Y2AuZn [Fm-3m] by DFT-HSE06 (remark: doubtful: it includes the strain energy of another functional's geometry) => energy of formation -0.64 eV per atom